## rhombohedral La$_{2}$Fe$_{11}$Ir$_{6}$ (R$\bar{3}$m, no. 166)
r2SCAN results
maximum local moment m$_{max}$: 3.13 μ_B
saturation magnetic polarisation J$_{s}$: 1.37 T
absolute DOS spin polarization at E$_{F}$: 31 %
energy by which FM order is favored over the best competing order: 128 meV per magnetic atom

## triclinic EuYBiAuO$_{6}$ (P1, no. 1)
r2SCAN results
remark: the magnetic order is undecided
maximum local moment m$_{max}$: 5.98 μ_B
saturation magnetic polarisation J$_{s}$: 0.00 T
energy by which FM order is favored over the best competing order: -0.6 meV per magnetic atom